ZrO2 (polar orthorhombic Pca2₁) doped with Sc on 12.5% of the cation sublattice and charge-balanced by vacancies on 3.12% of O sites, biaxially strained (0%) (001) film, one Zr28Sc4O62 special quasi-random supercell, monodomain state, direction 1 the long axis and direction 3 the polar axis, with P measured from fluorite by DFT-LDA (remark: not checked against measurements; the polar phase is strongly distorted) → piezoelectric constant e31 4.02 C/m², piezoelectric constant e32 -1.13 C/m², piezoelectric constant e15 0.40 C/m², piezoelectric constant e24 1.28 C/m²
ZrO2 (polar orthorhombic Pca2₁) doped with Ca on 6.25% of the cation sublattice and charge-balanced by vacancies on 3.12% of O sites, biaxially strained (+2%) (001) film, one Zr30Ca2O62 special quasi-random supercell, monodomain state, direction 1 the long axis and direction 3 the polar axis, with P measured from fluorite by GGA-PBEsol (remark: not checked against measurements; the polar phase is strongly distorted) → piezoelectric constant e31 -0.45 C/m², piezoelectric constant e32 -2.84 C/m², piezoelectric constant e15 -0.10 C/m², piezoelectric constant e24 1.07 C/m²
HfO2 (polar orthorhombic Pca2₁) doped with Na on 6.25% of the cation sublattice and charge-balanced by vacancies on 4.69% of O sites, zero external stress, one Hf30Na2O61 SQS supercell, one domain, index 1 for the long axis and 3 for the polar axis, pointing along P relative to fluorite by DFT-LDA (remark: not checked against measurements; the polar phase is strongly distorted) → piezoelectric constant e31 3.11 C/m², piezoelectric constant e32 -0.79 C/m², piezoelectric constant e15 0.34 C/m², piezoelectric constant e24 0.98 C/m²